DFT results

| Crystal | Symmetry | Case | Method | Result |
|---|---|---|---|---|
| CaTi2In4 | I4/mmm, #139 | - | PET-OMat-S (machine-learned potential) | bulk modulus K 61 GPa |
| YHg2Ga2 | I4/mmm, #139 | in the unit cell of YZn2Ga2 | MS-PBEl | calculated VBM–CBM gap 0.00 eV |